First-principles data

At the r2SCAN level, the Sc₄Ni₄Ge₇ (1 0 0) surface (No. 139) (no spin) shows an E_surf of 1.38 J/m2.